Computed values

Si3GeP4SeO [P1] by mBJ -> mean electron effective mass 0.37 m_e
SiPCl [Ima2] by PBE+D3(BJ) -> mean electron effective mass 0.70 m_e
ordered Si2.5Ge0.5N4 [Pm], +2.4% uniaxial strain along [010] by GFN1-xTB (tight binding) -> mean electron effective mass 0.86 m_e
CdPbS2 [P3m1] by DFT-r2SCAN -> mean electron effective mass 0.42 m_e
ordered W0.5Mo0.5Se1.5Te0.5 [P3m1], -2.4% uniaxial strain along [0001], other dimensions held by PBE+D3(BJ) -> mean electron effective mass 0.47 m_e
PbZrBa2O6 [P4/mmm] by DFT-PBE -> mean electron effective mass 0.18 m_e
TiSiO4 [I41md], on the lattice of GeSiO4 by DFT-PBE -> mean electron effective mass 1.86 m_e
Sc2GaAlO6 [P-6m2], -0.75% uniaxial strain along [1-100] by SCAN -> mean electron effective mass 0.58 m_e
chalcopyrite SnZnP2 [I-42d] by DFT-r2SCAN -> mean electron effective mass 0.10 m_e
Sr2HfZrO6 [P4/mmm], on the lattice of Ba2HfZrO6 by revPBE -> mean electron effective mass 0.53 m_e
MnCdCl4, nanosheet, -1% uniaxial strain in its plane, at right angles to a shortest lattice vector by DFT-PBE (remark: doubtful) -> mean electron effective mass 1.83 m_e
Ta2YLuO8 [C2] by RPBE -> mean electron effective mass 1.48 m_e
Zn2SSe [P3m1] by DFT-PBEsol -> mean electron effective mass 0.13 m_e
InLiSeTe [I212121], +1.5% biaxial strain in the (001) plane, other dimensions held by DFT-PBE -> mean electron effective mass 0.21 m_e
ordered Mg3As1.5P0.5 [R-3m] by DFT (LDA) -> mean electron effective mass 0.09 m_e
Zn3SO2 [Cmc21], +1.5% biaxial strain in the (001) plane, other dimensions held by DFT-PBE -> mean electron effective mass 0.15 m_e
ScAl2GaO6 [R3] by DFT-PBEsol -> mean electron effective mass 0.44 m_e
NaLi5Bi2 [P3m1] by DFT (LDA) (remark: doubtful) -> mean electron effective mass 0.08 m_e
LiTaO3 [Pnma] by DFT-PBEsol -> mean electron effective mass 1.00 m_e
ordered GaSe0.5S0.5, nanosheet by RPBE -> mean electron effective mass 0.20 m_e
zinc blende AlP by DFT-PBE -> mean electron effective mass 0.33 m_e
AlGaIn2S5O [Cm], -2.4% uniaxial strain along [010] by optB88-vdW -> mean electron effective mass 0.18 m_e
AuBiF4 [Cmmm] by DFT-r2SCAN -> mean electron effective mass 0.66 m_e
ordered Ga0.25Al0.75N [Cm], +1% biaxial strain in the (001) plane, other dimensions held by DFT-PBEsol -> mean electron effective mass 0.26 m_e